formula; space group; method; shortest interatomic distance d_min [Å]
Cu2I3 (copper iodide); #9; r²SCAN; 2.530
LaRuSi2 (lanthanum ruthenium silicide); #11; r²SCAN; 2.386
Ba8Au2P (barium gold phosphide); #12; GGA-PBEsol; 3.067
In2Al3PAs4; Cm; HSE; 2.380
BaPtAuBiSb; #11; r²SCAN; 2.698
MgAg2SiSSe3; #8; HSE; 2.144
YS2 (yttrium sulfide); #14; GGA-PBEsol; 2.177
Ga4NP2As; #8; r²SCAN; 1.971